First-principles data

LDA run on ordered ZnSe0.375Te0.625 (P3m1) finished: theoretical widest gap near the Fermi level = 0.428 eV, theoretical gap between filled and empty levels = 0.428 eV
N12 run on Sr2LaRh (R3m) (remark: doubtful: it includes the strain energy of another functional's geometry) finished: energy of formation = -0.2 eV/atom
HSE06 run on Al6GaP6As (R3m), neutral phosphorus vacancy defect (site 2 of 6), 42-atom supercell (remark: doubtful) finished: theoretical widest gap near the Fermi level = 0.702 eV, net spin moment of the cell = 0.500 μB, largest spin moment on one atom = 0.054 μB
PBEsol run on Ga3Al2N2Sb3 (Cm), (010) surface, 5.7 Å film finished: surface energy = 0.3 J/m2